{"formula": "Mo2N(001) slab (β phase, Mo/N termination) with Mo(CO)4 adsorbed", "xc": "rev-vdW-DF2", "remark": "a bond is so stretched that an adsorbate may be little more than its pieces; a ligand is bound by another atom than usual", "nearest surface N distance from adsorbate Mo [Å]": 2.17, "shortest adsorbate-surface Mo-Mo bond length [Å]": 2.64, "nearest surface Mo distance from adsorbate C [Å]": 2.12, "nearest surface Mo distance from adsorbate O [Å]": 2.20, "maximum Mo–C bond distance in the adsorbate [Å]": 2.11, "maximum C–O bond distance in the adsorbate [Å]": 1.35}